{"compound": "a-Ga-Zn-O (cation ratio Ga:Zn = 1:2)", "system": "Zn atom (bonded to 3 O; to 4 O without the defect; 2.79 Å from the defect) at an O vacancy (charge +2; the missing O was bonded to 1 Ga and 3 Zn; nearest metals Zn at 2.3 Å, Zn at 2.8 Å, Zn at 3.3 Å, Zn at 3.3 Å and Zn at 3.6 Å)", "method": "HSE06 on r2SCAN geometries", "remark": "such values missed their lab check; a learned potential made the glass; includes a lasting rearrangement of the glass", "⁶⁷Zn quadrupolar coupling constant C_Q [MHz]": 53.0}